Crystal & Symmetry & System & Functional & Remark & Result \\
\hline
amorphous In-Ga-Zn oxide (In:Ga:Zn = 3:1:2) & - & O atom (neighbours Ga at 1.82 Å (which has 4 O), Zn at 1.91 Å (4 O), In at 2.13 Å (6 O)), defect-free, quenched sample 7, 1 eV broadening, energy scale calibrated to ZnO's measured peak & r²SCAN with a full core hole & not checked against measurements; a learned potential made the glass & peak cross-section of the O K-edge absorption (1st of 2 peaks) 0.83 Mb; peak cross-section of the O K-edge absorption (2nd of 2 peaks) 1.13 Mb \\
substitutional Ag at the Si site 5.1 Å below the Si/Ti-terminated Ti$_5$Si$_3$(0001) surface & - & - & rev-vdW-DF2 & this method missed its lab check on pure metals & substitution energy (Ag taken from solid Ag, Si returned to solid Si) 2.79 eV \\
GeAsSe & Pnna, no. 52 & interstitial Au (Au$_{\mathrm{i}}$), chemical potentials referenced to the elemental phases & HSE06 & a lower state may be missing; not checked against measurements & formation energy with Fermi level in mid gap 0.75 eV; most stable charge with Fermi level in mid gap 1 e; formation energy with Fermi level at valence band top (charge +1) -0.40 eV; formation energy with Fermi level at valence band top (charge -1) 3.44 eV \\
interstitial O near the interface of amorphous Hf0.5Zr0.5O2 on amorphous SiO2 & - & 4.0 Å into the amorphous Hf0.5Zr0.5O2 from interface 1, bonded to 3 Hf + 1 O at charge +2, bonded to 1 Hf + 1 Si at charge -2 & HSE06 & one site in one model; its depth differs with its charge; this method missed its lab check & isotropic O-17 hyperfine coupling of the atom with the most spin (charge state -1) -50.9 MHz \\
product complex of the gas-phase abstraction Pt(MeCp)(CH3)3 + O → Pt(MeCp)(CH2)(CH3)2 + OH & - & triplet electronic state & PW6B95-D3(BJ)//ωB97X-D3(BJ) & not checked against measurements & enthalpy at 298 K relative to the separated reactants -41.9 kJ/mol \\
cobalt disilicide (CoSi$_2$) & - & open [11$\bar{2}$] step on the (111) surface, unreconstructed fluorite, (597) vicinal surface with 13.2 Å terraces ending in a whole Si-Co-Si sandwich, step one sandwich high, the third lowest-energy edge configuration from PBEsol at chemical potentials set midway, least-coordinated atom Co with 4 neighbours, 1 Si atom per period short of stoichiometry, averaged over Si with 6 neighbours up to 2.76 Å & PBEsol & - & outward displacement from the bulk site (normal to the vicinal surface) -0.13 Å; mean change in its bond lengths from the bulk -2.1 % \\
amorphous phase of In-Ga-Zn-O with 5:1:6 cation stoichiometry & - & O atom (bonded to 1 In, 1 Ga and 2 Zn; to 1 In and 3 Zn without the defect; 3.46 Å from the defect) at an O vacancy holding one H (charge -1; as H on metal; the missing O was bonded to 4 Zn; nearest metals Zn at 1.8 Å, Zn at 1.9 Å, Zn at 2.1 Å, Zn at 2.1 Å and Ga at 3.5 Å) & r2SCAN & not checked against measurements; a learned potential made the glass; it may ionize in a larger cell; metals trap two of the electrons, and in HSE06 such forms are almost never as stable as charge +1; without the cell's charged background, about 0.2 eV higher per unit of positive charge; with the core hole its sign may differ & initial-state O 1s binding-energy shift (relative to its element's mean in the defect-free film) -0.36 eV; initial-state O 1s binding-energy shift (relative to the same atom without the defect) 0.26 eV \\
HfSiO4 & I41/amd & B on Si's site next to F on O's site, charge -1, spin 1/2, about Cs symmetry, nucleus: O with 1 Si at 1.65 Å and 2 Hf at 2.10 to 2.11 Å, 2.66 Å from the atom with the most spin & HSE06 & this charge is never the stable one & isotropic ¹⁷O hyperfine coupling a -64.7 MHz; axial ¹⁷O hyperfine coupling b (A∥ = a + 2b) -7.18 MHz; quadrupole coupling eQVzz/h of ¹⁷O -2.43 MHz; field-gradient asymmetry η 0.61; net spin on the atom (in its Voronoi cell) 0.056 electrons; net s spin on the atom (in its PAW sphere) 0.007 electrons \\
gas-phase reaction of MoI$_4$ with Si$_2$H$_6$ giving the oxidative-addition product Mo(SiH$_3$)$_2$I$_4$ & - & - & r²SCAN-D4//ωB97X-D3(BJ) (ωB97X-V for some structures) & the same calculation in ωB97M-V missed its lab check on activation energies; DFT didn't confirm the whole path; spin-contaminated & transition-state enthalpy at 298 K (relative to the separated reactants, singlet path, step 1 of 2) 38.3 kJ/mol \\
bare α-Al2O3(1-102) & - & surface Al atom (bonded to 5 O, and to O of the adsorbate; 0.2 Å below the adsorbate-free surface's top heavy atom) beside intact adsorbed EtOH, coverage 0.82 per nm² & r²SCAN ΔSCF on r²SCAN+rVV10 geometries & - & core-level Al 2p3/2 binding-energy shift (relative to the substrate's own line) 0.12 eV; initial-state part of the Al 2p3/2 shift (relative to the substrate's own line) -0.09 eV; final-state (screening) part of the Al 2p3/2 shift (relative to the substrate's own line) 0.21 eV \\
non-crystalline In-Ga oxide of metal composition In:Ga = 2:1 & - & Ga atom (bonded to 4 O; 3.65 Å from the defect) at an O vacancy (charge 0; the missing O was bonded to 3 In; nearest metals In at 1.7 Å, In at 2.0 Å, In at 2.2 Å, In at 3.2 Å and In at 3.3 Å) & r2SCAN & not checked against measurements; a learned potential made the glass; with the core hole its sign may differ & initial-state Ga 1s binding-energy shift (relative to its element's mean in the defect-free film) -0.19 eV; initial-state Ga 1s binding-energy shift (relative to the same atom without the defect) 0.05 eV \\
pristine Cu$_2$O(111) & - & surface Cu atom (bonded to O, and to N of the adsorbate; 0.3 Å below the adsorbate-free surface's top heavy atom) beside reacted SiH2(NHtBu)2 (split into C8H21N2Si (on Cu and O) and OH (with O from the slab, with no bond to the surface)), at a coverage of 0.81/nm² & r²SCAN on r²SCAN+rVV10 geometries & another termination may be more stable; the surface is metastable, as it has a lower form; includes a rearrangement of the slab; other products may be lower & Bader charge of Cu (ground state) 0.55 e; Bader charge of Cu (with the core hole, counting its charge) 1.09 e \\
polar orthorhombic (Pca21) ZrO2 with uncompensated vacancies on 1.56% of the O sites & - & (001) film at -2% biaxial strain, Zr32O63 cell, uniform polarization reversal through the tetragonal structure & PBEsol & the same calculation in r2SCAN+rVV10 missed its lab check; real films switch at far lower fields & intrinsic coercive field from the path's steepest slope (forward) 10.8 MV/cm; intrinsic coercive field from the path's steepest slope (backward) 10.8 MV/cm \\
rhombohedral lanthanum aluminium oxide & R$\bar{3}$c, no. 167 & Zn-on-Al substitution (ZnAl), charge -1, atom: O with 1 Al at 1.83 Å, 1 Zn at 2.03 Å and 4 La at 2.44 to 2.90 Å, 2.0 Å from the defect & PBEsol ΔSCF on r²SCAN geometries & such values missed their lab check & core-level O 1s binding-energy shift (relative to the perfect crystal) -0.45 eV \\
cubic yttrium sesquioxide & Ia$\bar{3}$, no. 206 & Ge-on-Y substitution (GeY), Y site type: 6 × O at mean 2.28 Å, spin polarization 0 μB at q = +1 and 1 μB at q = 0 & DD-r²SCAN & one charge is never the lowest (negative U); from an extrapolated curve; such values missed their lab check & relaxation energy (charge 0, from the geometry of charge +1) 2.04 eV \\
clean β-Si$_3$N$_4$(0001) surface & - & etch step CF4(g) → CF2 (on 1 N) + 2 F (each on 1 Si), with the surface's Si-N formed (CF4 breaking its C-F bond), surface area of 1.50 nm² per cell & RPBE//r²SCAN+rVV10 & not checked against measurements; the surface is metastable, as it has a lower form & adsorption energy before reaction (negative if bound) 0.32 eV; reaction energy (from the separated reactants to the product) -3.72 eV \\